Calculated properties

Y2Se3 (yttrium(III) selenide) in P21/m was studied in PET-OMAD-S (machine-learned potential), where its shear modulus (Hill average) equals 20.32 GPa, its Young's modulus (Hill average) equals 49.76 GPa, its Poisson's ratio (Hill average) equals 0.225, its longitudinal speed of sound in a polycrystal equals 3.421 km/s, its transverse speed of sound in a polycrystal equals 2.039 km/s and its elastic Debye temperature equals 220.8 K.

Within PET-OMat-S+D3(BJ) (machine-learned potential), MgGeN2 (magnesium germanium nitride) in R-3m is found to have a shear modulus (Hill average) of 155.0 GPa, a Young's modulus (Hill average) of 361.4 GPa, an elastic constant C11 of 441.2 GPa, an elastic constant C12 of 99.30 GPa, an elastic constant C13 of 27.38 GPa and an elastic constant C33 of 436.0 GPa.

Within PET-OMat-S+D3(BJ) (machine-learned potential), Cu2KRbSe2 in P-3m1 is found to have a shear modulus (Hill average) of 26.28 GPa, a Young's modulus (Hill average) of 64.99 GPa, an elastic constant C11 of 103.4 GPa, an elastic constant C12 of 34.62 GPa, an elastic constant C13 of 16.31 GPa and an elastic constant C33 of 53.96 GPa.

Within PET-MAD-S 1.6 (machine-learned potential), SnCaSr2Se4 in P2/m is found to have a shear modulus (Hill average) of 30.95 GPa, a Young's modulus (Hill average) of 76.45 GPa, a highest zone-centre vibration of the computed cell of 207.8 cm⁻¹, a Poisson's ratio (Hill average) of 0.235, a longitudinal speed of sound in a polycrystal of 4.370 km/s and a transverse speed of sound in a polycrystal of 2.572 km/s.

half-Heusler IrNbGe in F-43m was studied in DFT (PBEsol), where its shear modulus (Hill average) equals 79.79 GPa, its Young's modulus (Hill average) equals 212.2 GPa, its elastic constant C11 equals 286.9 GPa, its elastic constant C12 equals 168.3 GPa and its elastic constant C44 equals 97.36 GPa.

Within DFT (PBEsol), PbThNa2SeS3 in Pm is found to have a shear modulus (Hill average) of 21.98 GPa, a Young's modulus (Hill average) of 55.51 GPa, a Poisson's ratio (Hill average) of 0.262, a longitudinal speed of sound in a polycrystal of 3.541 km/s and a transverse speed of sound in a polycrystal of 2.010 km/s.

Within PET-OMAD-S (machine-learned potential), Al2ZnTa in P4/mmm is found to have a shear modulus (Hill average) of 61.21 GPa, a Young's modulus (Hill average) of 157.2 GPa, an elastic constant C11 of 181.1 GPa, an elastic constant C12 of 106.9 GPa, an elastic constant C13 of 82.26 GPa and an elastic constant C33 of 187.6 GPa.

Within MACE-MPA-0+D3(BJ) (machine-learned potential), SrNbSbO6 in Cm is found to have a shear modulus (Hill average) of 44.02 GPa, a Young's modulus (Hill average) of 113.0 GPa, a Poisson's ratio (Hill average) of 0.284, a longitudinal speed of sound in a polycrystal of 5.469 km/s, a transverse speed of sound in a polycrystal of 3.006 km/s and an elastic Debye temperature of 403.7 K.